- PtAu₅ [P4/mmm]: PBEsol calculated band gap 0.00 eV
- WSTe, free-standing 2D crystal, two layers, parallel, S over Te: r2SCAN+D3(BJ) (remark: doubtful) ionization energy 3.09 eV
- Al₆BiSbTe₄ [P4/mmm], 1 + 1 superlattice: PET-OMAD-S (machine-learned potential) shear modulus (Hill average) 31.73 GPa, Young's modulus (Hill average) 80.55 GPa, Poisson's ratio (Hill average) 0.269, longitudinal speed of sound in a polycrystal 4.170 km/s, transverse speed of sound in a polycrystal 2.343 km/s, elastic Debye temperature 269.1 K
- CuIrAl₁₀ [Pmmm], 2 + 2 superlattice: r2SCAN density of states within about 0.4 eV of the Fermi level 0.320 states/eV per atom
- ordered PbSn₂S₂Te₀.₅Se₀.₅ [Cm], 1 + 1 superlattice: r2SCAN calculated band gap 1.06 eV
- ZrPtSSe₃ [Cm]: r2SCAN+D3(BJ) mean electron mass 0.50 m_e
- ZrVCN [Pmma]: LDA (remark: doubtful: it includes the strain energy of another functional's geometry) energy of formation -1.06 eV/atom
- Sc₂CoNiZn₂ [Pmma], 1 + 1 superlattice: WC (remark: doubtful: it includes the strain energy of another functional's geometry) energy of formation -0.42 eV/atom
- Sr2Au3Al4As [P-4m2]: r2SCAN+rVV10 density of states within about 0.4 eV of the Fermi level 0.410 states/eV per atom
- chalcopyrite ZnSnAs₂: HSE06 lattice constant a 5.882 Å, lattice constant c 11.78 Å, density 5.443 g/cm³, mean distance to the nearest neighbour 2.517 Å, mean distance from Sn to its 4 nearest neighbours 2.616 Å; vs measured: a = 5.851, c = 11.704 Å (chalcopyrite, 298 K), density = 5.53 g/cm³ (298 K, pycnometry)
- Ca₂Mn₂SbAsH₂ [P4mm], 1 + 1 superlattice: r2SCAN (remark: not the ground state) density of states within about 0.4 eV of the Fermi level 0.498 states/eV per atom, spin polarisation near the Fermi level 3.64 %, largest spin moment on one atom 3.135 μB
- Zr₂CuRh [Cmmm], 2 + 2 superlattice: BEEF-vdW (remark: doubtful) density of states within about 0.4 eV of the Fermi level 0.956 states/eV per atom, spin polarisation near the Fermi level -1.78 %, largest spin moment on one atom 0.170 μB
- MgZnC [R3̄m], 4 + 4 superlattice: SevenNet-l3i5 (machine-learned potential) volume 12.1 Å³/atom
- Nb₂W₂C₃ [C2/m]: r2SCAN density 11.78 g/cm³, mean distance to the nearest neighbour 2.132 Å, lattice constant a 10.33 Å, lattice constant b 3.094 Å, lattice constant c 5.292 Å, β of the conventional cell 100.7 °
- ordered Ga₀.₅Al₀.₂₅In₀.₂₅Se₀.₅S₀.₅ [P3m1], 2 + 2 superlattice: rev-vdW-DF2 volume 24.5 Å³/atom
- ScCoZn [Imma]: PBEsol energy of formation -0.34 eV/atom